Computed values

With PBE, we obtain for CrN (I4/mmm) (on the lattice of MoN) (remark: doubtful) a computed band gap E<sub>g</sub> of 0.00 eV.
Calculations on AlBN<sub>2</sub> (P3m1) with PBE yield a frequency of the lowest Γ-point optical mode (negative values denote imaginary frequencies) of 161.9 1/cm and an average ε<sub>∞</sub> of 4.827.
With SevenNet-l3i5 (machine-learned potential), we obtain for KTlBr2 (P-3m1) (remark: without LO-TO splitting) a highest-frequency Γ mode without LO–TO splitting of 110 1/cm.
Calculations on wurtzite InP (P6<sub>3</sub>mc) with WC yield a compression modulus of 68 GPa. Experiment gives InP (cubic, F-43m) a bulk modulus of 71 GPa.